First-principles data

crystal & system & functional & remark & result \\
\hline
bare W(110) & surface W atom (bonded to 10 W, and to Si of the adsorbate; level with the adsorbate-free surface's top heavy atom) beside intact adsorbed SiH2Cl2, coverage 0.88 per nm² & RPBE ΔSCF on r2SCAN+rVV10 geometries & its lab check passed, but had no case like this; at best metastable, as a reacted form is lower & W 4f7/2 core-level binding energy relative to E$_{F}$ (calibrated against one experimental peak) 31.21 eV; W 4f7/2 core-level shift with respect to the substrate line -0.18 eV \\
hydroxylated (111)-oriented MgO slab with 13.1 bridged OH groups per nm² & W atom (in F5W; bonded to 5 F, and to O of the surface) of reacted WF6 (split into F5OW (with O from the slab, with no bond to the surface) and F (on Mg)), coverage 1.09 per nm² & r2SCAN ΔSCF on r2SCAN+rVV10 geometries & its lab check passed, but had no case like this; its calibration, in a metal, may not carry over; other products may be lower; less sure, as electrons probably drifted into a level that the hole pulls down; less sure for a transition metal in a compound & binding energy E$_{b}$ of the tungsten 4f7/2 level with respect to the vacuum level of the surface without adsorbates (calibrated to one measured line) 39.90 eV \\
clean m-HfO$_{2}$(-111) & W atom (bonded to 6 C) of intact adsorbed W(CO)6, coverage 0.76 per nm² & PBEsol ΔSCF on r2SCAN+rVV10 geometries & its lab check passed, but had no case like this; its calibration, in a metal, may not carry over; less sure for a transition metal in a compound & binding energy E$_{b}$ of the tungsten 4f7/2 level with respect to the vacuum level of the surface without adsorbates (calibrated to one measured line) 36.50 eV \\
W(110)/a-Al$_{2}$O$_{3}$/W(110) & W atom (bonded to 2 O at 2.08 to 2.33 Å and 6 W at 2.68 to 3.22 Å; in the electrode's outer plane) in a stack & LAK ΔSCF on r2SCAN geometries & atoms' shifts narrowly missed their lab check; one small model of the interface; the stack has a lower, rebuilt form & Fermi-level-referenced W 4f7/2 binding energy (calibrated with one measured line) 31.59 eV; ΔE$_{B}$(W 4f) relative to the mean line inside the electrode 0.42 eV \\